Task: estimate the DFT-PBEsol result for the (100) surface of Cd2STe in Pmn21 (6.5 Å film).
Answer: E<sub>vac</sub> − E<sub>VBM</sub> 5.6 eV

Q: What does DFT (r2SCAN) give for Ag<sub>5</sub>Al<sub>3</sub> in P-4m2?
A: The DOS near E<sub>F</sub> (about ±0.4 eV) is 0.248 states/eV per atom.

Task: estimate the DFT (r2SCAN) result for Co substituting for Nb in Nb2O5 in C2/m (12.5% Co).
Answer: total magnetic moment per cell 4 μ_B and largest on-site spin moment 2.373 μ_B

Q: What does DFT (r2SCAN) give for Cu<sub>3</sub>Ga<sub>2</sub>Y in Cmmm?
A: The DOS near E<sub>F</sub> (about ±0.4 eV) is 0.350 states/eV per atom.

Task: estimate the DFT (r2SCAN) result for the Ga<sub>4</sub>GeSb<sub>2</sub>Te (100) surface in I-42m (6.0 Å slab).
Answer: surface formation energy 0.7 J/m²

Q: What does DFT-PBEsol give for Cr<sub>3</sub>Ni<sub>12</sub>Zn in P4/mmm?
A: The DOS near E<sub>F</sub> (about ±0.4 eV) is 1.194 states/eV per atom, the electron spin polarization in an energy window around E<sub>F</sub> is 51.50 %, the polycrystalline shear modulus in the Voigt-Reuss-Hill approximation is 109.9 GPa, the VRH Young's modulus is 283.3 GPa, the stiffness matrix element C11 is 313.8 GPa and the stiffness matrix element C12 is 179.4 GPa.

Q: What does r2SCAN+D3(BJ) give for a neutral S vacancy (next to 1 Cd and 3 Zn) in CdS<sub>3</sub>SeZn<sub>3</sub> in Amm2 (32 atoms per supercell, pure elements as reference)?
A: The ΔE<sub>f</sub> is 3.1 eV.

Q: What does DFT-PBEsol give for AlHf<sub>2</sub>Ni<sub>2</sub>Sb in I-42d?
A: The formation energy per atom is -0.7 eV per atom.

Task: estimate the hybrid DFT (HSE06) result for the BaGa<sub>2</sub>Si<sub>2</sub> (100) surface in Cmcm (6.4 Å slab).
Answer: calculated E<sub>gap</sub> 0.0 eV

Task: estimate the DFT-PBEsol result for IrLu<sub>5</sub>O<sub>12</sub>Sc in P1 (remark: doubtful: the gap is so narrow that the bands may be inverted).
Answer: electron effective mass m* 1.32 m₀

Task: estimate the DFT-PBEsol result for Ba4Ru4AsP3 in I4mm.
Answer: bulk modulus B 36 GPa

Q: What does DFT (r2SCAN) give for Sn2Ge3STe4 in Cm?
A: The a is 7.733 Å, the lattice constant b is 20.83 Å and the c-axis length is 4.569 Å.

Q: What does DFT (r2SCAN) give for the AgHfNb (100) surface in P4/nmm (5.1 Å slab)?
A: The E<sub>vac</sub> − E<sub>F</sub> is 3.7 eV.

Q: What does DFT-PBEsol give for Au replacing Mo in Mo<sub>3</sub>Se<sub>4</sub> in R-3 (on 1 of 12 sublattice sites)?
A: The calculated highest occupied to lowest unoccupied eigenvalue gap is 0.000 eV.

Q: What does DFT-PBEsol give for Na<sub>2</sub>S<sub>4</sub>SbSc in P2/m?
A: The calculated E<sub>gap</sub> is 1.3 eV.

Task: estimate the r2SCAN+rVV10 result for the AlMgZr (10-10) surface in P-62m (20.4 Å slab) (remark: doubtful: it includes the strain energy of another functional's geometry).
Answer: surface formation energy 1.8 J/m²

Task: estimate the rVV10 result for a freestanding sheet of MnNiSTe in R3m (1L).
Answer: DOS near E<sub>F</sub> (about ±0.2 eV) 0.557 states/eV per atom, electron spin polarization in an energy window around E<sub>F</sub> 55.35 % and largest on-site spin moment 3.506 μ_B

Q: What does hybrid DFT (HSE06) give for Ga replacing W in ditungsten boride (W<sub>2</sub>B) in I4/mcm (on 1 of 16 sublattice sites)?
A: The ΔE<sub>sub</sub> is 1.4 eV.

Task: estimate the DFT (r2SCAN) result for In substituting for Hg in Ag2HgGeS3Se in Cm (1 in 4).
Answer: a 8.221 Å, lattice constant b 8.006 Å, c-axis length 7.118 Å, average distance from the dopant site to its 4 nearest neighbors 2.590 Å and relative change in mean atomic volume 0.846 %

Q: What does DFT (r2SCAN) give for a neutral Mg vacancy (13-fold site) in Ag<sub>4</sub>Mg<sub>6</sub>Y in P-6m2 (33 atoms per supercell, pure elements as reference) (remark: doubtful)?
A: The ΔE<sub>f</sub> is 1.3 eV.

Task: estimate the HSEsol+SOC result for BaIS in C2/m (remark: doubtful).
Answer: electron effective mass m* 0.70 m₀

Q: What does BLYP give for the Pt<sub>2</sub>Ta (001) surface in Immm (12.7 Å slab)?
A: The E<sub>vac</sub> − E<sub>F</sub> is 4.9 eV.

Q: What does EAM (force field) give for Fe<sub>2</sub>Pd<sub>3</sub>Pt<sub>3</sub> in Fmmm (remark: not the ground state)?
A: The bulk modulus B is 247 GPa.

Task: estimate the hybrid DFT (HSE06) result for neutral antisite Cu on the Hf sublattice (6-fold site) in Cu<sub>4</sub>Hf<sub>3</sub>Si<sub>4</sub> in C2/m (33 atoms per supercell, pure elements as reference) (remark: doubtful: it includes the strain energy of another functional's geometry).
Answer: ΔE<sub>f</sub> 2.7 eV

Q: What does DFT (r2SCAN) give for GePd<sub>5</sub>RuSi<sub>2</sub> in Amm2?
A: The formation energy per atom is -0.5 eV per atom.

Task: estimate the hybrid DFT (HSE06) result for the CeRuSi<sub>3</sub> (100) surface in I4mm (8.3 Å slab) (remark: doubtful: it includes the strain energy of another functional's geometry).
Answer: surface formation energy 1.6 J/m²

Q: What does revPBE0 give for a neutral O vacancy (site 3 of 4) in Ge<sub>3</sub>O<sub>8</sub>Sn in P2/m (calculated in a cell of 48 atoms)?
A: The calculated max. energy gap near E<sub>F</sub> is 2.793 eV and the calculated highest occupied to lowest unoccupied eigenvalue gap is 2.793 eV.

Task: estimate the DFT-PBEsol result for a substitutional Na dopant in iridium (Ir) (on 1 of 27 sublattice sites).
Answer: DOS near E<sub>F</sub> (about ±0.4 eV) 0.946 states/eV per atom

Q: What does hybrid DFT (HSE06) give for a film with its surfaces parallel to the (110) planes of SnTi<sub>2</sub>V (film thickness ~12 Å, plane indexed on the ordered lattice) (remark: doubtful: a missing or small moment may come from starting with too little spin, or none)?
A: The E<sub>vac</sub> − E<sub>F</sub> is 4.6 eV.

Task: estimate the r2SCAN+SOC result for In<sub>3</sub>La<sub>2</sub>MgSr<sub>2</sub> in R3m.
Answer: DOS near E<sub>F</sub> (about ±0.4 eV) 0.657 states/eV per atom

Q: What does SevenNet-0 (machine-learned potential) give for the neutral O interstitial in CsF<sub>5</sub>Pb<sub>2</sub> in I4/mmm (32 atoms per supercell, pure elements as reference)?
A: The ΔE<sub>f</sub> is 1.0 eV.

Q: What does hybrid DFT (HSE06) give for Cd replacing Na in BNaO<sub>4</sub>Ti in I-4 (on 1 of 5 sublattice sites)?
A: The a is 4.974 Å, the c-axis length is 7.321 Å, the average distance from the dopant site to its 4 nearest neighbors is 2.553 Å and the relative change in mean atomic volume is 2.129 %.